With HSE12s, we obtain for PdPt₆V (P4/mmm) a V/N of 15 Å^3/atom.
Calculations on Y4N2Br3Cl3 (Cm) with SevenNet-l3i5+D3(BJ) (machine-learned potential) yield a V/N of 24 Å^3/atom.